{"formula": "Pt6InSi", "sg": "P4/mmm", "xc": "DFT (PBEsol)", "formation energy [eV/atom]": -0.40}
{"formula": "NiB", "sg": "I41/amd", "xc": "DFT-LDA", "density of states within about 0.2 eV of the Fermi level [states/eV per atom]": 0.561, "energy relative to the Cmcm structure [meV/atom]": 15.64}
{"formula": "LiCaCoH6", "sg": "F-43m", "case": "-1% biaxial strain in the (110) plane", "xc": "PBE0", "calculated smallest direct gap [eV]": 5.258}
{"formula": "ZnMg3SeTe2S", "sg": "Pm", "xc": "r2SCAN+D4", "mean electron effective mass [m_e]": 0.21}
{"formula": "RbAgZnS2", "sg": "C2/c", "xc": "PET-OMat-S+D3(BJ) (machine-learned potential)", "shear modulus (Hill average) [GPa]": 10.23, "Young's modulus (Hill average) [GPa]": 28.50, "Poisson's ratio (Hill average)": 0.393, "longitudinal speed of sound in a polycrystal [km/s]": 3.570, "transverse speed of sound in a polycrystal [km/s]": 1.496, "elastic Debye temperature [K]": 176.0}
{"formula": "InBi3Sb4O12", "sg": "P1", "xc": "SevenNet-l3i5 (machine-learned potential)", "remark": "doubtful: it relaxed to a cell whose proportions differ from the given one's by over 8%", "volume [Å³/atom]": 19.8}
{"formula": "InB3P4", "sg": "Cm", "xc": "DFT-LDA", "density of states within about 0.2 eV of the Fermi level [states/eV per atom]": 0.065}
{"formula": "Ni2Ru3", "sg": "R-3m", "xc": "DFT (r2SCAN)", "volume [Å³/atom]": 12.5}